When the aqueous cleavage of the Zn-O bond of Zn(OH)(H2O)2-OGa(OH)2(H2O) (a cluster model of an oxide of In, Ga, Zn or Sn, such as IGZO or ITO) by acid hydrolysis with H3O⁺ (hydrolytic pathway, 1 M etchant, 3 added explicit waters) is calculated with ωB97M-V/SMD//B3LYP-D4 (remark: this method missed its lab check; the metal has fewer neighbors than in many solids, so may react far more easily than its film; the metal may hold too few waters; ωB97M-V's barriers on metals are below measured ones; forms with a further bridge, which can be much lower, were left out), the Gibbs energy barrier at 25 °C (largest rise from the reactants or any minimum reached first) is 21.1 kJ/mol and the log10 of the Eyring rate per bond in s⁻¹ (25 °C, 1 mol/L of etchant) is 9.1.